Calculated properties

MgHgZnS₃ (Imm2); r2SCAN; conduction-band effective mass: 0.19 mₑ
CsRbAgP (Ama2); r2SCAN; conduction-band effective mass: 0.55 mₑ
SrO₃ (Aea2); LAK; conduction-band effective mass: 1.22 mₑ
InAlGaAs₂Sb (P1); PBEsol (remark: doubtful: it relaxed to a cell whose proportions differ from the given one's by over 8%); conduction-band effective mass: 0.03 mₑ
In2GaP2As (Cm); PBEsol+D3(BJ); conduction-band effective mass: 0.03 mₑ
tetragonal SnTiO₃; TASK (remark: doubtful); conduction-band effective mass: 1.14 mₑ
boron monoselenide (BSe) (R3m), ultrathin sheet, 4 layers; r2SCAN+D3(BJ); conduction-band effective mass: 0.31 mₑ
MgMnF4 (C2/c); PBEsol; conduction-band effective mass: 0.50 mₑ